At the r2SCAN+rVV10 level, the band of the antisymmetric Mo-O stretch of O bonded to Mo (one mode per cell) at the reacting site before the step O-H* + O-MoO2Cl* → (O)2MoO2* + HCl (earlier: MoO2Cl2 binds at O-H and loses Cl as HCl) on OH/H-terminated Si(100)-(2×1) (one of each per dimer, all OH on the same side of the dimer row) (cell area 1.2 nm²) shows a harmonic wavenumber of 962 cm-1 and a harmonic wavenumber with D in place of H of 962 cm-1.

At the r²SCAN level, a Si-for-Ge substitution (SiGe) in α-quartz GeO2 in P3121 (charge 0, C2 symmetry, local vibrational mode: the 7th highest of 10, in a phonon gap) (remark: its lab check passed, but had no case like this; may lie within the host's longitudinal optical band) shows a harmonic wavenumber of 635 cm-1 and a harmonic wavenumber (³⁰Si in place of ²⁸Si at the defect's Si) of 629 cm-1.

At the r²SCAN level, Li on Ga's site next to Sn on Ga's site in wurtzite GaN in P63mc (charge -1, Cs symmetry, local vibrational mode: the highest of 9, mostly of atoms other than the defect's Li) (remark: may lie within the host's longitudinal optical band) shows a harmonic wavenumber of 764 cm-1.

At the PBEsol level, the band of the scissor of CH2 bonded to C and Zn (one mode per cell) at the reacting site after the step ZnEt2 → ZnEt* + Et* on bare (110)-oriented Mo (cell area 1.1 nm²) (remark: such values missed their lab check in r2SCAN+rVV10; the product may have lower forms) shows a harmonic wavenumber of 1374 cm-1.

At the PBEsol level, the band of the symmetric Si-H stretch of SiH2 bonded to two Si (one mode per cell) at the reacting site after the step Si2H6(g) → Si2H5* + H* (at the two atoms of one dimer (bare Si and bare Si)) on clean Si0.5Ge0.5(001)-2×1 (2.5 nm² cell) (remark: the product may have lower forms) shows a harmonic wavenumber of 2114 cm-1.

According to r2SCAN+rVV10, the band of the rock of CH3 bonded to C (mixed with the N-C stretch of CH2 bonded to C and N; C-C stretch of CH3 bonded to C; the 3rd highest in wavenumber of 4 such; one mode per cell) at the reacting site after the step O-H* + Hf(NEtMe)4 → O-Hf(NEtMe)3* + HNEtMe on amorphous SiO2 surface carrying 4.1 × 10¹⁴ OH/cm² (cell area 1.5 nm²) (remark: such values missed their lab check in r2SCAN+rVV10; one small patch, and a learned potential made the glass; the product may have lower forms) has a harmonic wavenumber of 895 cm-1 and a harmonic wavenumber with D in place of H of 724 cm-1.

According to r2SCAN+rVV10, the band of the O-H stretch of hydrogen-bonded OH bonded to two Zn (one mode per cell) at the reacting site after the step O-SiH2(NEt2)* + H2O → O-SiH2(OH)* + HNEt2 (earlier: SiH2(NEt2)2 binds at O-H and loses NEt2 as HNEt2) on amorphous InGaZnO4 with 6.9 OH per nm² (1.2 nm² cell) (remark: such values missed their lab check in r2SCAN+rVV10; one small patch, and a learned potential made the glass; the product may have lower forms) has a harmonic wavenumber of 3652 cm-1 and a harmonic wavenumber with D in place of H of 2660 cm-1.

According to PBEsol at r2SCAN's lattice, the vacancy–Si complex (VAs–SiGa) in AsGa (charge 0, Cs symmetry, local vibrational mode: the 3rd highest of 3) (remark: may lie within the host's longitudinal optical band) has a harmonic wavenumber (64-site cell, one k-point) of 282 cm-1.

According to r2SCAN+rVV10, the band of the bend of OH bonded to Ti (mixed with the Ti-O stretch of OH bonded to Ti; the 2nd highest in wavenumber of 4 such; 2 modes per cell) on hydroxylated TiO2 (anatase) (001), terminal OH density 4.7/nm² (cell area 1.3 nm²) (remark: such values missed their lab check in r2SCAN+rVV10; the real surface's full reconstruction is left out) has a harmonic wavenumber (intensity-weighted mean) of 888 cm-1 and a harmonic wavenumber with D in place of H of 646 cm-1.

At the rev-vdW-DF2 level, the band of the antisymmetric Ru-C stretch of CH bonded to two C and Ru (mixed with the skeletal bend at C bonded to three C and Ru; skeletal bend at CH bonded to two C and Ru; the lower in wavenumber of 2 such; one mode per cell) at the reacting site after the step Ru(EtCp)2 → C14H17Ru* + H* (Ru(EtCp)2 dissociates at a C-H bond of an ethyl's CH3) on (2×2)-O/Ir(111), 0.25 ML in fcc hollow sites (cell area 1.0 nm²) (remark: such values missed their lab check in r2SCAN+rVV10; the product may have lower forms) shows a harmonic wavenumber of 394 cm-1.

At the PBEsol level, the band of the bend of OH bonded to two Hf (the 4th highest in wavenumber of 5 such; one mode per cell) at the reacting site before the step O-H* + RuCp2 → O-Ru(C5H5)* + CpH on hydroxyl-terminated monoclinic HfO2(-111) with 2.3 terminal and 2.3 bridged OH per nm² (cell area 1.3 nm²) (remark: such values missed their lab check in r2SCAN+rVV10) shows a harmonic wavenumber of 704 cm-1.

At the HSE06 at r2SCAN's lattice level, the O–H complex (O_i–H_i) in hexagonal La2O3 (charge -1, at a 6-fold site of O, C2h symmetry, local vibrational mode: the 2nd highest of 5, an asymmetric O-H-O stretch) (remark: the structure may be metastable in r2SCAN) shows a harmonic wavenumber (70-site cell, one k-point) of 1289 cm-1.

According to HSE06, N on Se's site next to a vacancy of Se in 2H-WSe2 in P63/mmc (2H polytype, at the measured lattice, charge 0, C1 but nearly C3v symmetry, local vibrational mode: the 3rd highest of 3) has a harmonic wavenumber of 448 cm-1.

At the HSE06 at r2SCAN's lattice level, the Si–Al complex (SiGa–AlGa) in beta-Ga2O3 in C2/m (charge +1, at a 6-fold site of Ga and a 4-fold site of Ga, Cs symmetry, local vibrational mode: the 2nd highest of 4) (remark: its lab check passed, but had no case like this) shows a harmonic wavenumber of 890 cm-1.

At the r²SCAN level, the vacancy–Al complex (VZn–AlZn) in OZn (charge -1, C1 symmetry, further mode above the host's phonon bands: the highest of 2 calculated, largest on an O with 3 Zn as neighbours) (remark: the defect has a further local mode, which wasn't calculated) shows a harmonic wavenumber of 634 cm-1.

At the RPBE at r2SCAN's lattice level, the Al–Al complex (AlY–AlY) in cubic O3Y2 in Ia-3 (charge 0, C1 symmetry, local vibrational mode: the 2nd highest of 3, mainly a stretch of O-Al) (remark: its lab check passed, but had no case like this; the structure may be metastable in r2SCAN; may lie within the host's longitudinal optical band) shows a harmonic wavenumber of 627 cm-1.